First-principles data

We ran DFT (r2SCAN) on Ge5 La2 (Cmmm, no. 65) and found that its absorption of a small sphere in water (400 to 700 nm) is 12 μm²/μm³ and its absorption of a small sphere in water (700 to 1350 nm) is 4.4 μm²/μm³.
When dicalcium cuprate (Immm, no. 71) is calculated with r2SCAN shifted to the HSE06 gap, the refractive index at long wavelengths is 2.11, the electronic permittivity is 4.44, the refractive index at 589 nm is 2.23, the birefringence at long wavelengths is 0.593, the birefringence at 589 nm is 0.810 and the onset of direct absorption at 1 per μm is 3.68 eV.
When Ir2 La1 Sc1 Ti1 (I-4m2, no. 119) is calculated with DFT (r2SCAN), the wavelength (dip in reflectance) is 470 nm and the reflectance (dip in reflectance) is 44 %.
When Ac1 Cu1 Ir1 O5 (P-1, no. 2) is calculated with r2SCAN+U, the sizes of spin moments (with spin-orbit coupling, Cu) is 0.58 μB and the sizes of spin moments (with spin-orbit coupling, Ir) is 0.69 μB.